Calculated properties

crystal; space group; system; method; remark; result; experiment
rhombohedral Ge6 Hf1 Ni7 Zr3; R-3m; -; SevenNet-l3i5 (machine-learned potential); -; formation energy -0.68 eV per atom; -
monoclinic As2 Cr2 I2 V1; C2/m; -; GGA-PBEsol; -; calculated E_gap 0.00 eV; -
monoclinic Se4 Sn1 Ti1; P21/m; freestanding sheet, 1-layer; LDA; -; EA 5.59 eV; -
monoclinic zirconium chloride; P2/c; -; PBE0; -; calculated E_gap 5.59 eV; -
rhombohedral Ge1 Si5 Sn2; R3m; -; LAK; -; near-Fermi-level density of states (DOS, window half-width ≈ 0.4 eV) 0.018 states/eV per atom; -
gallium monoselenide; -; Si dopant on a Ga site in a sheet, biaxially strained in plane by +2%, doped at 1 in 18; r²SCAN; doubtful; "net spin magnetic moment per cell 0.450 μ_B; largest local magnetic moment (spin contribution) 0.031 μ_B"; -
CoNiSi2; P21; (100) surface, 13.2 Å film; GGA-PBEsol; -; "avg. NN distance rNN 2.263 angstrom; slab thickness between the outermost nuclei 12.39 angstrom; shortest interatomic contact 2.190 angstrom"; -
Ga2AlAs3; P3m1; Se substituting for As (next to 3 Al and 1 Ga), 1 in 12; GGA-PBEsol; -; "calculated largest spacing between adjacent energy levels near the Fermi level 0.642 eV; calculated highest occupied to lowest unoccupied eigenvalue gap 0.000 eV"; -
rhombohedral Co1 O1 Pt1 Se1; R3m; (11-20) facet, film 6.3 angstroms in thickness; GGA-PBE; -; EA 4.96 eV; -
TiWCN; P3m1; Zr substituting for Ti, 25% Zr; GGA-PBEsol; -; "near-Fermi-level density of states (DOS, window half-width ≈ 0.4 eV) 0.469 states/eV per atom; largest local magnetic moment (spin contribution) 0.012 μ_B; spin polarisation in the vicinity of the Fermi level -0.85 %"; -
trigonal Ge1 Se1 Sn2 Te2; P3m1; (11-20) facet, film 6.4 angstroms in thickness; optB86b-vdW; -; EA 4.32 eV; -
L10 NiFe; P4/mmm; (110) facet, film 10.7 angstroms in thickness; GGA-PBEsol; -; "near-Fermi-level density of states (DOS, window half-width ≈ 0.2 eV) 0.856 states/eV per atom; largest local magnetic moment (spin contribution) 2.975 μ_B"; -
trigonal I1 P1 Zn2; P3m1; -; PBE0@PBE; -; calculated E_gap 2.47 eV; -
trigonal Cr1 N1 P1 W1; P3m1; -; PET-OMat-S (machine-learned potential); -; V/N 11.4 Å3/atom; -
hexagonal yttrium sesquioxide; P-3m1; (11-20) facet, film 7.3 angstroms in thickness; HSE06@PBE; -; EA 1.39 eV; Y2O3 (Ia-3): electron affinity 1.84 eV
MnSb; P63/mmc; (11-20) surface, 8.0 Å film; GGA-PBE; doubtful: it includes the strain energy of another functional's geometry; specific surface energy 0.99 J/m^2; -